Calculations on In2O3:Se (Ia-3, [Se] = 9.5×10²⁰ cm⁻³, 2.08% of O sites) (neutral dopants in a periodic supercell, undoped r2SCAN lattice parameters, without SOC) with TASK on r2SCAN geometries (remark: not checked against measurements) yield a computed centre of gravity of the lowest impurity band in the gap above the valence-band edge of 0.24 eV, a computed lower edge of the lowest in-gap impurity band relative to the VBM of 0.21 eV, a computed top of the lowest impurity-state band in the gap above the valence band maximum of 0.26 eV, an electron filling of the lowest impurity band in the bandgap of 100 %, a fraction on Se of the lowest impurity band in the gap of 26 % and a share on Se's neighbours of the lowest impurity band in the gap of 8 %.
With DD-PBE0 on HSE06 geometries, we obtain for Mg on Al's site next to interstitial H in θ-Al2O3 (C2/m) (charge +1, spin 1/2, on the Al site with 6 O at a mean 1.93 Å, about C1 symmetry, nucleus: O with 3 Al at 1.76 to 1.90 Å, 2.94 Å from the atom with the most spin) (remark: HSE06, which gave the structure, may spread the hole too far) a ¹⁷O hyperfine coupling (Axx + Ayy + Azz)/3 of -6.18 MHz, a ¹⁷O anisotropic HFCC A_aniso (A∥ = A_iso + 2A_aniso) of -5.26 MHz, a ¹⁷O NQCC of 2.60 MHz and a spin density integrated over the atom's Voronoi cell of 0.027 electrons.
Calculations on a Cl atom (in Cl3Hf; bonded to Hf, and to W of the surface) of the adsorbed product of the step HfCl4 → HfCl3* + Cl* on W(110), with half a layer of O in threefold hollows (2×1) (coverage 0.88 per nm²) with RPBE ΔSCF on r2SCAN+rVV10 geometries (remark: its lab check passed, but had no case like this; the product may have lower forms) yield an EB(Cl 2p3/2) (EF = 0, calibrated to one experimental line) of 199.29 eV.
Calculations on the aqueous cleavage of the Si-O bond of Si(OH)3-OGe(OH)3 (a cluster model of SiGe's oxide) by H3PO4 with H3O⁺ (3 further explicit waters, etchant at 1 mol/L, its parts already together, associative path) with ωB97M-V/SMD//B3LYP-D4 (remark: this method missed its lab check) yield an in vacuo electronic energy contribution to the free energy of activation at 25 °C of -54.3 kJ/mol, a continuum solvation contribution to the Gibbs energy of activation at 25 °C of 37.3 kJ/mol, a ΔZPE term of the free-energy barrier ΔG‡ at 25 °C of 11.7 kJ/mol, a thermal enthalpy part of the Gibbs energy barrier at 25 °C of -5.8 kJ/mol and an entropic barrier −TΔS‡ at 25 °C of 72.4 kJ/mol.
Calculations on a Si–Si defect pair (Si_Hf–Si_Hf) in ferroelectric orthorhombic hafnium(IV) oxide (charge +1, spin 1/2, about C1 symmetry, nucleus: Hf with 7 O at 2.04 to 2.32 Å, 2.32 Å from the atom with the most spin) with DFT-HSE06 (remark: a lower, rearranged state exists; the electron may be partly the host's own) yield a spin density integrated over the atom's Voronoi cell of -0.006 electrons and a d contribution to the site's PAW-sphere spin magnetisation of -0.005 electrons.
With HSE06 (partly with r2SCAN force constants) + T-matrix and Boltzmann transport, we obtain for substitutional As on the O site (As_O) in monoclinic zirconium(IV) oxide (P21/c) (threefold-coordinated O site, charge state +5, As relaxed off-site into an interstitial–vacancy-like configuration, free-carrier scattering neglected, defect concentration 1×10²⁰ cm⁻³) (remark: the same calculation in r2SCAN missed its lab check on dopants that give free carriers; the defect's scattering is probably a little low; the host's anharmonic force constants fit less well than usual) a mean defect-induced phonon scattering rate at 1.5 THz of 18 ns⁻¹, a mean defect-induced phonon scattering rate at 2 THz of 190 ns⁻¹, a mean defect-induced phonon scattering rate at 3 THz of 180 ns⁻¹, a mean defect-induced phonon scattering rate at 4 THz of 230 ns⁻¹, a mean defect-induced phonon scattering rate at 6 THz of 280 ns⁻¹ and a mean defect-induced phonon scattering rate at 8 THz of 280 ns⁻¹.
With ωB97M-V//ωB97X-D3(BJ), we obtain for the reactant complex of the gas-phase ligand exchange Ta((CH3)3CN)(N(CH3)2)3 + AlH(CH3)2 → TaH((CH3)3CN)(N(CH3)2)2 + Al(N(CH3)2)(CH3)2 (singlet spin state) (remark: not checked against measurements) an enthalpy relative to the separated reactants at 298 K of -159.8 kJ/mol.
With r2SCAN with semicore states, we obtain for amorphous In-Ga-Zn oxide (In:Ga:Zn = 3:2:1) (defect-free) (remark: such values missed their lab check; a learned potential made the glass) a mean absolute C_Q(¹⁷O), avg. of 8 quenched samples of 3.73 MHz, a mean absolute ¹⁷O quadrupolar coupling constant C_Q (minimum of 8 quenched samples) of 3.62 MHz, a largest site-averaged ¹⁷O C_Q magnitude among 8 quenched models of 3.93 MHz, a 1σ configurational spread of the mean ¹⁷O quadrupole coupling magnitude C_Q among 8 quenched configurations of 0.10 MHz, a mean size of the quadrupole coupling C_Q of ⁶⁷Zn, mean over 8 quenched samples of 21.6 MHz and a minimum mean magnitude of the ⁶⁷Zn nuclear quadrupole coupling constant C_Q over 8 quenched samples of 20.8 MHz.
With DFT-HSE06, we obtain for a Zn–Zr defect pair (Zn_Al–Zr_Al) in aluminium nitride (charge -1, spin 1/2, about Cs symmetry, nucleus: Al with 4 N at 1.87 to 1.88 Å, 2.95 Å from the atom with the most spin, mean of 2 alike) (remark: the isotropic part lacks core polarization) an isotropic ²⁷Al HFCC of 13.7 MHz and a ²⁷Al dipolar hyperfine coupling b (A∥ = a_iso + 2b) of 0.56 MHz.
Calculations on interstitial O in amorphous In-Zn-O with an In/Zn atomic ratio of 5/1 (mean value over the sites) with DFT-r2SCAN (remark: a learned potential made the glass; not checked against measurements; it may sooner change its charge at most sites; a lower hop is often missed) yield a lowest single-hop barrier (charge -2, the spare oxide ion moves on) of 0.85 eV and a lowest single-hop barrier (charge 0, the O-O bond passes to another pair of O) of 1.08 eV.
With PBE0-D3(BJ) on r2SCAN+rVV10 geometries, we obtain for the reaction Si-O + H2O → Si-OH + H-O of one molecule with one Si-O bond in amorphous TiSi2O6 (at one 1.61 Å bond picked as typical, with the attacked Si bonded to 4 O, and the leaving O to 2 Si at an angle of 155° to the bond) (remark: the same calculation in r2SCAN+rVV10 missed its lab check on reaction energies; a learned potential made the glass; other bonds change too; the search is unsure in glasses with a metal) a ΔrE relative to the infinitely separated molecule and glass, negative if exoergic of -0.08 eV.
With rev-vdW-DF2, we obtain for the band of the skeletal bend at C bonded to Mo and O (mixed with the skeletal bend at Mo bonded to five C and four Cu; the highest in wavenumber of 3 such; 3 modes per cell) at the reacting site after the step Mo(CO)6 → Mo(CO)5* + CO* on bare Cu(111) (0.9 nm² cell) (remark: not checked against measurements; the product may have lower forms) an absolute IR intensity A per cell (E-field perpendicular to the surface) of 50 km/mol.
Calculations on an In atom (bonded to 6 O at 2.06 to 2.59 Å) in amorphous In-Ga oxide (In:Ga = 3:1) (defect-free, quenched sample 7) with HSE06 on r2SCAN geometries (remark: such values missed their lab check, which had only other elements; a learned potential made the glass) yield a C_Q (e²qQ/h) of ¹¹⁵In of -257 MHz.
With PBEsol ΔSCF on r2SCAN+rVV10 geometries, we obtain for an O atom (in O4Ru; bonded to Ru, and to 2 Ga of the surface) of reacted RuO4 (split into O3Ru (on Ga and N) and O (on Ga)) on pristine GaN(10-10) (adsorbate coverage of 1.01 per nm²) (remark: its lab check passed, but had no case like this; other products may be lower; less sure, as electrons probably drifted into a level that the hole pulls down) an EB(O 1s) (adsorbate-free surface E_vac = 0, calibrated to one experimental line) of 534.79 eV.
With DFT-r2SCAN, we obtain for an O atom (bonded to 1 Ga and 3 Zn; 2.71 Å from the defect) at an O vacancy holding one H (charge -1; as H on metal; the missing O was bonded to 1 Ga and 3 Zn; nearest metals Zn at 1.8 Å, Zn at 1.9 Å, Zn at 1.9 Å, Ga at 2.3 Å and Zn at 3.2 Å) in amorphous Ga-Zn oxide (Ga:Zn = 1:2) (remark: such values missed their lab check; a learned potential made the glass; metals trap two of the electrons, and in HSE06 such forms are almost never as stable as charge +1) an oxygen-17 quadrupolar coupling C_Q of -2.46 MHz and an EFG asymmetry parameter η of 0.83.
With r2SCAN+rVV10, we obtain for the (10-11) surface of hexagonal (P-3m1) La2O3 (bare, lowest termination found) (remark: not checked against measurements) a surface free energy of 1.50 J m-2.
Calculations on Os on C's site in Ti2CN (I41/amd) (an ordered alloy) with DFT-r2SCAN yield a partial charge on osmium from Bader analysis of -1.34 e, a magnetic moment on the Os atom of 0 μ_B, a trace of the relaxation volume tensor of 15.2 Å3 and a d_min(Os-Ti) of 2.31 angstrom.
With DFT-r2SCAN, we obtain for a Zn atom (bonded to 4 O; 3.91 Å from the defect) at an O vacancy holding one H (charge +1; as H on metal; the missing O was bonded to 4 Zn; nearest metals Zn at 1.8 Å, Zn at 1.9 Å, Zn at 2.6 Å, Zn at 2.7 Å and Zn at 3.1 Å) in amorphous Ga-Zn oxide (Ga:Zn = 1:5) (remark: such values missed their lab check; a learned potential made the glass) a nuclear quadrupole coupling constant C_Q of ⁶⁷Zn of -46.4 MHz and an EFG asymmetry parameter η of 0.25.
Calculations on randomly located boron interstitial defects (B_i) in cobalt metal (P63/mmc) (c = 12.0/100 per lattice site, FM starting guess) with r2SCAN on PBEsol geometries (remark: from only two cells; many defects may have changed form on relaxing; a cell changed shape, which a film might not allow; this functional tends to overestimate metals' moments) yield a g(EF), electronic density of states per atom at the Fermi level of 0.76 states/(eV atom).
With HSE06 on r2SCAN+rVV10 geometries, we obtain for a ZrSSe/SnS2 van der Waals bilayer in AbC BcA stacking, upper ZrSSe layer with S facing SnS2, Se facing vacuum and Zr in between (registry given bottom first, anions in caps, strained to a shared lattice constant a) (remark: not checked against measurements) a valence band edge Ev at the zone centre relative to the vacuum above the top surface of -6.373 eV, a wavefunction weight on layer 1 from the bottom at the valence band edge Ev of 0.00 %, a wavefunction weight on layer 2 from the bottom at the valence band edge Ev of 100 %, a CBM at M vs. vacuum (top surface) of -5.170 eV, a wavefunction weight on layer 1 from the bottom at the conduction band edge Ec of 39 % and a wavefunction weight on layer 2 from the bottom at the conduction band edge Ec of 61 %.
Calculations on the reaction SiH3CH3(g) → SiH2CH3* + H* (dissociative adsorption) at two neighbouring top atoms (bare Si and bare Si) on otherwise H-passivated 4H-SiC(0001) (0.98 nm² supercell) with r2SCAN+rVV10 (remark: its electronic state is in doubt) yield a ZPE correction to the reaction energy, separated reactants → product of 0.09 eV.
Calculations on a ferroelectric Pca2_1 ZrO2(001) film sandwiched between Mo(110) electrodes under short-circuit conditions (8 cation planes thick, bcc Mo strained to fit the film, abrupt single-domain model, polarization counted from cubic fluorite, with 1/2 F added for each outermost cation at its top interface, polarized toward the top interface) with r2SCAN+rVV10 (remark: not checked against measurements) yield an electric field in the film perpendicular to the interfaces (positive in the polarisation direction) of 0.7 MV/cm.
Calculations on a La–N defect pair (La_Hf–N_O) in hafnium zirconate (Pc) (polar orthorhombic polymorph, (001) planes occupied alternately by hafnium and zirconium, defect of net charge +2 at the oxygen position 2.12 to 2.24 Å from 2 Hf and 2.15 to 2.26 Å from 2 Zr) with DFT-r2SCAN (remark: such values missed their lab check) yield an initial-state O 1s core-level binding energy shift relative to the pristine crystal for an atom 2.3 Å from the defect center of 0.32 eV, an initial-state O 1s ΔBE referenced to the defect-free host (1 atom, distance to defect center 2.4 Å, algebraic minimum over 2 nonequivalent sites at that distance) of -0.05 eV, an initial-state chemical shift of the oxygen 1s binding energy, referenced to the perfect lattice, for the atom with the higher value of 2 distinct kinds lying 2.4 Å from the centre of the defect of 2.46 eV, an initial-state O 1s core-level binding energy shift relative to the pristine crystal for an atom 2.6 Å from the defect center of 2.41 eV, an initial-state O 1s core-level binding energy shift relative to the pristine crystal for an atom 2.8 Å from the defect center of 0.46 eV and an initial-state O 1s core-level binding energy shift relative to the pristine crystal for an atom 2.9 Å from the defect center of 0.04 eV.
With HISS + one-dimensional multiphonon theory with HSE06 coupling, we obtain for Si on N's site next to interstitial H in β-Si3N4 (P63/m) (on the N site with 3 Si neighbours at a mean 1.74 Å, net spin 0 μB at charge +2 and 1 μB at charge +1, in a metastable form at charge +2) (remark: one charge is never the lowest (negative U); the pair isn't bound at some charges; such values missed their lab check badly, and real capture can be far faster) a direct nonradiative multiphonon hole capture cross section at T = 300 K, initial charge state +1 of 1.2e-18 cm².
With r2SCAN+rVV10, we obtain for the band of the O-H stretch of weakly hydrogen-bonded OH bonded to Si (the higher in wavenumber of 2 such; 2 modes per cell) at the reacting site before the step Zr-O-H* + HfCl4 → Zr-O-HfCl3* + HCl (earlier: ZrCl4 binds at O-H and loses Cl as HCl, then H2O replaces the grafted group's Cl with OH, releasing HCl (three times)) on α-cristobalite SiO2(101) with a single-silanol density of 4.9 nm⁻² (1.6 nm² surface cell) (remark: such values missed their lab check in r2SCAN+rVV10) a lowest harmonic frequency in the band of 3748 cm-1, a highest harmonic frequency in the band of 3775 cm-1, a ν̃_harm (E ⊥ surface) of 3751 cm-1 and a band position (harmonic, electric vector parallel to the surface) of 3762 cm-1.
With r2SCAN+rVV10, we obtain for a ferroelectric Pca2_1 Hf0.5Zr0.5O2(001) film sandwiched between Mo(110) electrodes under short-circuit conditions (8 cation planes thick, ordered alloy, bcc Mo strained to fit the film, single domain, polarization counted from cubic fluorite, with Sn in place of all the outermost cations at its top interface, polarized toward the top interface, planes counted from the interface that the polarization points away from) (remark: not checked against measurements; an interface reacted) a plane-resolved DOS at E = EF in cation plane no. 1 of 0.089 per eV per cation, a plane-resolved DOS at E = EF in cation plane no. 2 of 0.0046 per eV per cation, a plane-resolved DOS at E = EF in cation plane no. 3 of 0.00025 per eV per cation, a plane-resolved DOS at E = EF in cation plane no. 4 of 2.7e-05 per eV per cation, a plane-resolved DOS at E = EF in cation plane no. 5 of 0.00017 per eV per cation and a plane-resolved DOS at E = EF in cation plane no. 6 of 0.0017 per eV per cation.
With DFT-r2SCAN, we obtain for [1-210](30-31) STGB of hcp Ti (remark: not checked against measurements; r2SCAN puts another bulk phase lower; may depend on the cell's size) a work of separation from the relaxed surface energies of the pristine crystal of 3.62 J m-2.
With ωB97X-D3(BJ), we obtain for the reactant complex of the gas-phase ligand exchange Mo((CH3)3CN)2(N(CH3)2)2 + Al(CH3)3 → Mo((CH3)3CN)2(N(CH3)2)(CH3) + Al(N(CH3)2)(CH3)2 (singlet) an entropy with respect to the infinitely separated reactants (298 K, 1 bar) of -227.2 J/(mol K) and a Hirshfeld group charge Q of the atoms originating from the first reactant of 0.37 e.
Calculations on bond scission in SiI2* yielding SiI* + I* on hexagonal MoSi2(10-11) terminated by Si atoms with RPBE//rev-vdW-DF2 (remark: not checked against measurements; the surface itself rearranges) yield a reaction energy with each species adsorbed separately of -0.61 eV.
Calculations on a Mg–N defect pair (Mg_C–N_C) in carbon (Fd-3m) (charge 0, spin 1/2, about Cs symmetry, nucleus: C with 4 C at 1.49 to 1.56 Å and 1 Mg at 2.53 Å, 1.49 Å from the atom with the most spin, mean of 2 alike) with DD-PBE0 on HSE06 geometries yield a ¹³C Fermi contact term a of -15.4 MHz, a b(¹³C) (where A∥ = a + 2b) of 2.18 MHz and a spin density integrated over the atom's Voronoi cell of 0.007 electrons.
With r2SCAN with HSE06 band edges, we obtain for a Fe interstitial (Fe_i) in B-diniobium pentoxide (C2/c) (remark: a lower state may be missing; less sure for a partly filled d or f shell; a charge may not be stable; the host's gap is unsure) an E(4+/3+) - E_VBM of 1.29 eV and an E_CBM - E(4+/3+) of 2.77 eV.
With r2SCAN+rVV10 on rev-vdW-DF2 geometries, we obtain for one Sr atom on free-standing monolayer 1H-NbS2 with one S vacancy in the upper face (remark: not checked against measurements; noisy, as this method makes the sheet falsely magnetic) an energy barrier for penetration through the sheet from above, measured from the landing site of 5.32 eV and an Eb(bottom→top) through the sheet, referenced to the landing site of 5.34 eV.